At the r2SCAN + T-matrix and Boltzmann transport level, a Mg-for-C substitution in 4H-SiC (4H, Mg_C(k), q = +2, 2 unpaired spins, relaxed off-center, no phonon–carrier scattering, n_def = 1×10²⁰ cm⁻³) (remark: this method missed its lab check on dopants that give free carriers; the defect's scattering is probably a little low; leaves out scattering by the defect's spin or reorientation; may not be converged in the phonon mesh) shows a 300 K lattice thermal conductivity k⊥c of 159 W/(m·K) and a lattice thermal conductivity along the c axis at room temperature of 153 W/(m·K).
According to PBEsol (partly with r2SCAN force constants) + T-matrix and Boltzmann transport, Nb on Ge's site in zinc-blende GeSi (F-43m) (ordered model, charge -1, 2 unpaired electrons, no free-carrier scattering, 1e20 defects/cm³) (remark: the same calculation in r2SCAN missed its lab check on dopants that give free carriers; leaves out scattering by the defect's spin or reorientation; from a small supercell, whose images affect the defect strongly; the real, disordered material conducts heat much less well) has a LTC at room temperature with a 20 nm boundary MFP of 6.83 W/(m·K), a LTC at room temperature with a 100 nm boundary MFP of 13.2 W/(m·K) and a LTC at room temperature with a 1000 nm boundary MFP of 23.2 W/(m·K).